- gaseous RhHClF(CO): ωB97X-D3(BJ) dipole moment 1.14 D
- amorphous InGaO_x (In/Ga = 1/2), O atom (of a hydroxyl; neighbours In at 2.16 Å (which has 6 O), In at 2.20 Å (5 O), Ga at 2.26 Å (6 O); H at 0.989 Å; 0.99 Å from the defect) at interstitial H (charge +1; as a hydroxyl; nearest metals Ga at 2.3 Å, In at 2.5 Å, In at 2.5 Å, Ga at 2.7 Å and Ga at 2.9 Å): r2SCAN with a full core hole (remark: such values missed their lab check; a learned potential made the glass) shift of the onset of the O K-edge absorption (relative to the same atom without the defect) 1.46 eV, shift of the centroid of the O K-edge absorption (relative to the same atom without the defect) 0.71 eV